Simulation summary

TASK predicts that a silicon monovacancy near the interface of Si4O5N2 with the (001) face of silicon (5.0 Å on the Si side of interface 2, site bonded to 4 Si atoms) (remark: one site in one model; one charge is only metastable; a nearby site is lower; a lower state of another sort isn't counted; the same calculation in HSE06 missed its lab check) has a thermodynamic transition level ε(+2/0) relative to the Si valence band maximum of -0.44 eV and a thermodynamic transition level ε(+1/0) relative to the Si valence band maximum of -0.49 eV.
r²SCAN predicts that a regular Si-Si bond near the interface of SiO2 on Si(001) under 1.5% biaxial compression (Δz = 1.5 Å into Si from interface 1, bonded to 1 O, 3 Si) (remark: one site in one model; one charge is only metastable; a lower state of another sort isn't counted; the same calculation in HSE06 missed its lab check) has a thermodynamic transition level ε(+2/0) relative to the Si valence band maximum of -0.82 eV.
HISS gives interstitial H near the interface of Si3N4 on Si(001) (0.2 Å into the Si from interface 2, bonded to 1 N at charge +1, bonded to 1 Si at charge -1) (remark: one site in one model; one charge is only metastable; includes a wider rearrangement of the stack; its depth differs with its charge; the same calculation in HSE06 missed its lab check) a thermodynamic transition level ε(+1/0) relative to the Si valence band maximum of 3.68 eV and a thermodynamic transition level ε(+1/-1) relative to the Si valence band maximum of 1.93 eV.
HSE gives interstitial H near the interface of HfO2/SiO2 on Si(110) (2.3 Å into the amorphous HfO2 from interface 3, the second interface of SiO2 with HfO2, bonded to 1 O at charge +1, bonded to 3 Hf at charge -1) (remark: one site in one model; one charge is only metastable; this method missed its lab check) a thermodynamic transition level ε(0/-1) relative to the Si valence band maximum of -0.51 eV, an energy from the 0/-1 defect level up to the conduction band minimum of silicon of 1.63 eV, a thermodynamic charge-state transition energy (0/-1) measured from the valence band top of amorphous HfO2 of 2.14 eV, a trap depth below the conduction band of amorphous HfO2, 0/-1 transition of 3.41 eV, a thermodynamic charge-state transition energy (0/-1) measured from the valence band top of amorphous SiO2 of 2.73 eV and a trap depth below the conduction band of amorphous SiO2, 0/-1 transition of 4.74 eV.